DFT results

Hf2TaNbS8 (No. 156); r²SCAN+rVV10; ΔHf -1.54 eV atom⁻¹
CuAlTe2 (No. 6); r²SCAN+D3(BJ); ΔHf -0.34 eV atom⁻¹
Cr6InP (No. 200); r²SCAN; ΔHf 0.25 eV atom⁻¹
Al5N3As2 (R3m); PET-OMAD-S (machine-learned potential); ΔHf -0.73 eV atom⁻¹
TaNbCo6 (No. 25); OFR2 (remark: doubtful: it includes the strain energy of another functional's geometry); ΔHf -0.12 eV atom⁻¹
RbLiCuSe2 (No. 119); DFT-LDA (remark: doubtful: it includes the strain energy of another functional's geometry); ΔHf -0.83 eV atom⁻¹
AgInSb (R3m); DFT-LDA (remark: doubtful: it includes the strain energy of another functional's geometry); ΔHf 0.16 eV atom⁻¹
Fe6TlSn (No. 123), FM; BEEF-vdW (remark: doubtful: it includes the strain energy of another functional's geometry); ΔHf 0.30 eV atom⁻¹
K2SrZn2Se3S (No. 1), P1 atomic arrangement with 41% mixed pairs; HSE; ΔHf -1.33 eV atom⁻¹
Na3Ag3Bi2 (No. 166); r²SCAN; ΔHf -0.26 eV atom⁻¹
CaScAuSe3 (P21/m); GGA-PBEsol; ΔHf -1.37 eV atom⁻¹
KSbF4 (No. 5); GGA-PBEsol; ΔHf -2.53 eV atom⁻¹
Li2MgPbS4 (I-4); HSE; ΔHf -0.99 eV atom⁻¹
Hf6CoSe2 (No. 189); MACE-MPA-0 (machine-learned potential); ΔHf -0.60 eV atom⁻¹
TiRhPtCu (No. 47); r²SCAN+D3(BJ)-ATM; ΔHf -0.72 eV atom⁻¹
C10H10Br2CdN6O2 (P-1); DFT-LDA (remark: doubtful: it includes the strain energy of another functional's geometry); ΔHf -0.40 eV atom⁻¹